First-principles data

With PBEsol, we obtain for Sn3Si4Ge7 (R3m) (ordered, space group R3m, 14% unlike pairs) an energy relative to the R3m order with 29% unlike pairs of -0.467 meV/atom.

Calculations on the gallium aluminum phosphide Ga4Al3P7 (R3m) (ordered, space group R3m, 43% unlike pairs) with PBE yield an energy relative to the R3m order with 29% unlike pairs of 0.618 meV/atom.

With PET-OMAD-S (machine-learned potential), we obtain for the indium gallium antimonide In4Ga3Sb7 (R3m) (ordered, space group R3m, 14% unlike pairs) an energy relative to the R3m order with 29% unlike pairs of -0.342 meV/atom.

Calculations on Ge7S3Se4 (R3m) (ordered, space group R3m, 14% unlike pairs) with PBE yield an energy relative to the R3m order with 29% unlike pairs of 0.106 meV/atom.